Calculated properties

crystal; symmetry; method; ε1 at 633 nm; optical dielectric constant (imaginary part, 633 nm)
InCuPtTi; F-43m; r²SCAN; 4.3; 16
Rh2CaB2N; I4/mmm; r²SCAN; -0.58; 17
Ga2V6C; I4/mmm; r²SCAN; 1.6; 23
PtTa6Sb; Pm-3; r²SCAN; 0.68; 39
ScZr3; P63/mmc; r²SCAN; 2.5; 28
LaBa2TeO6; I4/m; r²SCAN; 4.0; 0.05
ZnTi8C4; C2/m; r²SCAN; 3.6; 14
GaInTi6; P-6m2; r²SCAN; 1.2; 24
Y2CBi; P63/mmc; r²SCAN; 2.2; 14
Rh2FeCr; I-4m2; r²SCAN; -4.0; 38
InLa2Si2; P4/mbm; r²SCAN; 3.7; 23
ScSr2S3; P-3m1; r²SCAN; 0.72; 1.1
In4CuSr; Cmcm; r²SCAN; -19; 22
Mn2SiB2; Cmmm; r²SCAN; 4.2; 20
Sn3GaIn4Ba2; P-4m2; r²SCAN; 2.5; 28
Ga2IrY; Cmcm; r²SCAN; 2.2; 20
In5AgCa2; Cmcm; r²SCAN; -10; 29
Sc8CAs3Se4; R-3m; r²SCAN; 9.0; 7.2
ZnIrMgSr; R3m; r²SCAN; -3.6; 21
Y3CuGa12; P4/mmm; r²SCAN; -17; 35
Ca2NiGe2; C2/m; r²SCAN; 5.0; 16
Sn3Ir2Ti3; P-62m; r²SCAN; 6.5; 30
Zn5Al; C2/m; r²SCAN; -33; 6.7
La3Ag2Al; P4/mmm; r²SCAN; -6.3; 17
RuHf2Si2; C2/m; r²SCAN; 8.3; 20
Cu3Ga7; Im-3m; r²SCAN; -25; 26
Mn7C3; Pnma; r²SCAN; 6.1; 21
Mg2RhZn; Cmcm; r²SCAN; -1.8; 17
La2Pd3PtIn2; P3m1; r²SCAN; -4.4; 8.1
RuLa2Sr; P-3m1; r²SCAN; -0.03; 17
PtIr4Nb5; P4/mmm; r²SCAN; 8.7; 27
Mg3In2Bi; P4/mmm; r²SCAN; -14; 25